DFT-HSE06 gives ScAlN2 (P4/mmm) a calculated smallest direct gap of 1.867 eV. DFT-PBEsol gives orthorhombic ordered Ti0.5Hf0.5 (Pmm2) a lattice constant a of 2.986 Å, a lattice constant b of 4.707 Å, a lattice constant c of 8.147 Å, a density of 9.849 g/cm³, a mean distance to the nearest neighbour of 2.789 Å and a shortest distance from Ti to another atom of 2.658 Å.